According to r2SCAN+rVV10, trisilylamine adsorbed on bare Mo(110) (coverage 0.89 per nm², intact) (remark: partly dissociated, with a bond stretched by over 18%; at best metastable, as a reacted form is lower in r2SCAN+rVV10) has a shortest Si-Mo bond length between adsorbate and surface of 2.52 angstrom, a shortest N-Mo bond length between adsorbate and surface of 2.27 angstrom, a shortest H-Mo bond length between adsorbate and surface of 1.81 angstrom, a largest change in d(Si–H) from the free to the adsorbed molecule of 0.279 angstrom and a largest change in d(Si–N) from the free to the adsorbed molecule of 0.087 angstrom.